DFT results

1. hcp Ru(0001) / Mo-terminated A15 Mo3Al(001) junction, lower crystal first, 15:4 ratio of surface cells, max. strain 1.7%, 14° between close-packed directions of adjacent crystals: DFT-r2SCAN (remark: an idealized interface; the two crystals' first layers interlock; a lower structure may exist) interlayer spacing (between the lower Ru and the upper Mo3Al) 0.20 Å